Calculated properties

r²SCAN+rVV10 run on AlMe2(OiPr) adsorbed on Mo(110), with half a layer of O in threefold hollows (2×1), coverage 0.89 per nm², intact (remark: at best metastable, as a reacted form is lower in r2SCAN+rVV10) finished: shortest bond from adsorbate O to surface Mo = 2.29 Å, shortest bond from adsorbate Al to surface O = 1.85 Å, largest adsorption-induced change in Al-O bond length = 0.213 Å, largest adsorption-induced change in C-O bond length = 0.071 Å, largest adsorption-induced change in Al-C bond length = 0.016 Å